Relaxed structures from a DFT study of the gas-phase oxidative addition IrCl(CO)2 + CH4 → IrH(CH3)Cl(CO)2

They can include metastable forms and fragments. Learned potentials proposed many of the starting structures.

A free molecule (3 C, 1 Cl, 4 H, 1 Ir and 2 O atoms, singlet), relaxed in ωB97X-D3(BJ):
11
pbc="F F F"
Ir 0.347 -0.288 -0.167
C -1.412 0.097 0.887
H -1.73 1.149 0.935
H -2.228 -0.504 0.46
H -1.248 -0.259 1.922
C 0.858 1.471 0.19
O 1.139 2.549 0.434
C 1.972 -0.847 -1.19
O 2.867 -1.184 -1.794
Cl -0.324 -2.503 -0.232
H -0.241 0.319 -1.446

The reactants' complex (3 C, 1 Cl, 4 H, 1 Ir and 2 O atoms, singlet), relaxed in ωB97X-D3(BJ):
11
pbc="F F F"
Ir 0.411 0.034 -0.571
C 1.217 0.431 -2.172
O 1.732 0.663 -3.162
C -0.865 1.364 -0.841
O -1.654 2.178 -0.997
Cl 1.945 -1.64 -0.141
C -0.559 -0.6 1.569
H -0.903 -1.075 0.616
H 0.23 0.192 1.497
H -1.436 -0.139 2.037
H -0.117 -1.407 2.165
